* NeRuAs₂ [P3̄m1], NSP calculation: r²SCAN+rVV10 ρ 5.92 g/cc, E_coh 3.15 eV per atom, electronic DOS g(EF) 0.573 per eV per atom
* Nb₂Hf₄CrMnN₆ [P4mm]: DFT-r2SCAN mean atomic volume 11.7 Å³ per atom